Computed values

- wurtzite gallium(III) nitride, substitutional As impurity at the N site next to a substitutional Fe impurity at the Ga site, charge +2, spin 5/2, about Cs symmetry, nucleus: Ga with 4 N at 1.95 to 1.96 Å, 5.81 Å from the atom with the most spin: DD-PBE0 on HSE06 geometries (remark: a state with opposed spins is lower; not HSE06's ground state; the isotropic part lacks core polarization) gallium-69 contact hyperfine constant -4.68 MHz, anisotropic part (A∥ − a_iso)/2 of the ⁶⁹Ga hyperfine interaction 0.21 MHz